Formula & Space group & Case & Functional & Remark & Result & lab value \\
\hline
RbMgRhCl6 & P312 & (11-20) surface, 9.4 Å film & r²SCAN & - & E_vac − E_CBM 5.71 eV & - \\
Sc₂Mn₃Zn₃Cd & Cm, no. 8 & - & r²SCAN+rVV10 & - & D(E) averaged from about 0.4 eV below to about 0.4 eV above E_F 0.599 states/eV per atom & - \\
Na2BaSrB2O6 & Cm & - & GGA-PBEsol & - & Voigt–Reuss–Hill shear modulus 33.03 GPa; isotropic Young's modulus in the Voigt–Reuss–Hill (VRH) scheme 86.15 GPa; energy of mixing ΔE_mix (reference states: NaBaBO₃ and NaSrBO₃, both in space group C2/m) 4.878 meV/atom; polycrystalline Poisson's ratio ν (Hill average) 0.304; polycrystalline longitudinal elastic wave velocity v_l 5.287 km s⁻¹; aggregate shear-wave velocity V_S 2.805 km s⁻¹ & - \\
Ta3B2 & P4/mbm & S substituting for B, 1 in 12 & r²SCAN+SOC & doubtful: it includes the strain energy of another functional's geometry & energy of substitution 0.76 eV & - \\
Hf₃NbAl₂ & P3̄m1, no. 164 & - & r²SCAN+D3(BJ) & - & D(E) averaged from about 0.2 eV below to about 0.2 eV above E_F 0.838 states/eV per atom & - \\
rock-salt HfN & Fm3̄m, no. 225 & - & r²SCAN-L & - & D(E) averaged from about 0.4 eV below to about 0.4 eV above E_F 0.300 states/eV per atom & - \\
Rh4CoGa5 & P4/mmm & (110) surface, 4.2 Å film & PET-OMat-S (machine-learned potential) & - & E_surf 1.33 J/m2 & - \\
TaW₃S₇Se & Pm, no. 6 & V(S) (q = 0) (site 6 of 7), 24-atom cell, μ_i = μ_i(pure element) & rev-vdW-DF2 & doubtful: it includes the strain energy of another functional's geometry & E_form 3.58 eV & - \\
TaMo₃ & Immm, no. 71 & - & HSE & - & D(E) averaged from about 0.4 eV below to about 0.4 eV above E_F 0.408 states/eV per atom & - \\
ScRu₂As₂ & Fmmm, no. 69 & - & r²SCAN & - & a 5.839 Å; b 5.841 Å; lattice parameter c 9.800 Å; mass per unit volume 7.889 g cm⁻³; mean NN distance 2.553 Å; average distance between Ru and its 4 nearest neighbours 2.400 Å & - \\
TaMoSi & - & film with its surfaces parallel to the (010) planes, ~12 Å slab cut parallel to the {100} planes of the tetragonal parent structure & PBEsol+DMFT & - & largest lasting magnetic moment of any d shell in the paramagnetic regime 0.313 μ_B; largest instantaneous d-electron local moment 1.830 μ_B; mass enhancement m*/m 1.089 & - \\
Ta₄Cr₃ & P6/mmm, no. 191 & V(Cr) (q = 0), supercell of 28 atoms & WC & - & D(E) averaged from about 0.4 eV below to about 0.4 eV above E_F 1.010 states/eV per atom & - \\
pyrite-type IrO₂ & - & - & EV93 & - & D(E) averaged from about 0.4 eV below to about 0.4 eV above E_F 0.628 states/eV per atom & - \\
VPt₄Pd₂ & C2/m, no. 12 & neutral vanadium-on-Pd antisite, supercell of 28 atoms & r²SCAN & - & D(E) averaged from about 0.4 eV below to about 0.4 eV above E_F 0.958 states/eV per atom & - \\
Cu₂B₂S₃Se & C2, no. 5 & Pt(Cu), 1/8 substitution & r²SCAN & - & a 10.40 Å; b 5.022 Å; lattice parameter c 5.192 Å; doped-site bond distance d_avg, averaged over the 4 nearest neighbours 2.371 Å; relative change in mean atomic volume 0.854 % & - \\
V8Co3Pd9 & Cm & - & r²SCAN & doubtful & total magnetic moment per atom 0.57 μB per atom & - \\
RaFAt & P4/nmm & - & mBEEF & doubtful: it includes the strain energy of another functional's geometry & formation energy from the elements -3.11 eV per atom & - \\
Pt₂PdSe₆ & P3̄1m, no. 162 & - & PBEsol+DMFT & - & largest lasting magnetic moment of any d shell in the paramagnetic regime 0.052 μ_B; largest instantaneous d-electron local moment 0.944 μ_B; mass enhancement m*/m 1.028 & - \\
ordered Sr₀.₅Ca₂.₅Mg₂ & P4/mmm, no. 123 & (110) surface plane, 5.6 Å thin film & r²SCAN & - & E_surf 0.54 J/m2 & - \\
USb2O6 & C2/m & sheet, 2 layers & r²SCAN+D3(BJ) & - & cleavage energy 0.57 J/m2 & - \\
ordered BaSe₁.₅S₀.₅ & P1, no. 1 & N(S), 16.7% N doping & GGA-PBEsol & - & net spin magnetization integrated over the cell 1 μ_B; largest on-site spin moment 0.479 μ_B & - \\
In₆GaPAs₆ & Imm2, no. 44 & Ga(As) (q = 0) (site 4 of 6), supercell of 28 atoms & HSE & - & computed energy separation between the highest filled and lowest empty states 0.000 eV & - \\
NbPdSi & Pnma & Co substituting for Pd, 1 in 8 & HSE & - & energy of substitution 0.87 eV & - \\
Sr₃NBi & Pm3̄m, no. 221 & Si(N), 1/7 substitution & GGA-PBEsol & doubtful & net spin magnetization integrated over the cell 0.185 μ_B; largest on-site spin moment 0.063 μ_B & - \\
ordered Ta₀.₅Nb₂.₅S₄ & Pm, no. 6 & - & PET-MAD-S 1.6 (machine-learned potential) & - & aggregate shear-wave velocity V_S 3.147 km s⁻¹; θ_D from the mean sound velocity 386.2 K & - \\
L12 MnPd₃ & - & (111) surface plane, 6.7 Å thin film & HISS & - & computed electronic band gap 0.00 eV & - \\
InAlPSb & P2₁/m, no. 11 & (001) surface plane, 9.7 Å thin film & r²SCAN & - & E_surf 0.30 J/m2 & - \\
B2 PdAl & Pm-3m & Nb substituting for Al, 1 in 16 & r²SCAN & - & D(E) averaged from about 0.4 eV below to about 0.4 eV above E_F 0.414 states/eV per atom & - \\
Mg₄PtPdGe₂ & P6̄m2, no. 187 & (112̄0) surface plane, 10.9 Å thin film & HSE & - & computed electronic band gap 0.00 eV & - \\
Sr₂SnO₄ & Cmce, no. 64 & Ta(Sn), 1/4 substitution & r²SCAN & - & a 5.734 Å; b 12.59 Å; lattice parameter c 5.868 Å; doped-site bond distance d_avg, averaged over the 6 nearest neighbours 1.995 Å; relative change in mean atomic volume 1.798 % & - \\
Ge₂Si₂C & Cm, no. 8 & - & r²SCAN & - & shortest interatomic contact 1.898 Å & - \\
baddeleyite-type TiO₂ & - & W(Ti), 1/8 substitution & r²SCAN & - & computed largest energy gap near the Fermi level 2.227 eV; computed energy separation between the highest filled and lowest empty states 0.113 eV & undoped TiO2 (phase not stated): band gap 3.2 eV \\